- an O vacancy holding one H in amorphous In-La oxide (In:La = 5:1), Fermi level at the conduction band minimum, against ½O2 and ½H2: HSE06 (remark: a learned potential made the glass; not checked against measurements; some of its traps are shallow in r2SCAN, and may ionise in a larger cell) standard deviation over sites of the formation energy (charge -1) 0.68 eV
- O vacancy filled by one H in amorphous In-Ga-Sn oxide, In:Ga:Sn atomic ratio 4:1:1, Fermi level at the conduction band minimum, against ½O2 and ½H2: HISS (remark: a learned potential made the glass; not checked against measurements; some of its traps are shallow in r2SCAN, and may ionise in a larger cell; at some sites another trap is over 1 eV lower) standard deviation over sites of the formation energy (charge -1) 0.58 eV
- oxygen vacancy in amorphous mixed In–Mg oxide, metal ratio In:Mg = 5:1, Fermi level at the conduction band minimum, against ½O2: HISS (remark: a learned potential made the glass; not checked against measurements; some of its traps are shallow in r2SCAN, and may ionise in a larger cell) standard deviation over sites of the formation energy (charge 0) 0.45 eV
- N dopant at the O site of amorphous In-Ga-O with cation ratio In:Ga = 1:5, Fermi level at the conduction band minimum, against ½N2 and ½O2: HISS (remark: a learned potential made the glass; not checked against measurements, and a related check on crystals missed) standard deviation over sites of the formation energy (charge +1) 0.64 eV, standard deviation over sites of the formation energy (charge -1) 0.46 eV
- fluorine interstitial defect in a-Ga-Zn-O, Ga/Zn = 2/1, Fermi level at the conduction band minimum, against ½F2: HSE06 (remark: a learned potential made the glass; not checked against measurements) standard deviation over sites of the formation energy (charge -1) 0.32 eV
- O-site vacancy in amorphous quaternary In–Sn–Zn–O, In:Sn:Zn = 3:1:2, Fermi level at the conduction band minimum, against ½O2: r²SCAN (remark: a learned potential made the glass; not checked against measurements) standard deviation over sites of the formation energy (charge +2) 0.49 eV
- Cl dopant at the O site of amorphous In-Zn-O with cation ratio In:Zn = 1:5, Fermi level at the conduction band minimum, against ½Cl2 and ½O2: HSE06 (remark: a learned potential made the glass; not checked against measurements; some sites trap no further electrons) standard deviation over sites of the formation energy (charge +1) 0.33 eV